First-principles data

Rh(111) (clean surface), surface Rh atom (bonded to 9 Rh, and to Al of the adsorbate; level with the adsorbate-free surface's top heavy atom) beside intact adsorbed AlHMe2, adsorbate coverage of 1.01 per nm²; RPBE ΔSCF on r2SCAN+rVV10 geometries (remark: its lab check passed, but had no case like this; at best metastable, as a reacted form is lower); Rh 3d5/2 binding energy (referenced to the Fermi level, calibrated to one measured line): 306.80 eV; XPS chemical shift of Rh 3d5/2 from the substrate component: -0.42 eV